DFT results

Q: What does TPSS give for cupric selenide (Fm-3m) (remark: doubtful: it includes the strain energy of another functional's geometry)?
A: The energy relative to the P63/mmc structure is -5.22 meV/atom.

Task: estimate the PBEsol result for iron lithium selenide (Fe<sub>3</sub>Li<sub>3</sub>Se<sub>4</sub>) (Cm) ((001) biaxial strain, ε<sub>∥</sub> = -4.5%, ε<sub>⊥</sub> = 0).
Answer: calculated band gap 0.00 eV

Q: What does LDA give for P2Pd (I4/mmm)?
A: The density of states within about 0.2 eV of the Fermi level is 0.527 states/eV per atom and the mean Fermi velocity is 5.500 10⁵ m/s.

Q: What does SevenNet-0 (machine-learned potential) give for PbGeS4 (Cmmm) (remark: doubtful: it relaxed to a cell whose proportions differ from the given one's by over 8%; without LO-TO splitting)?
A: The highest zone-center phonon is 329 cm⁻¹.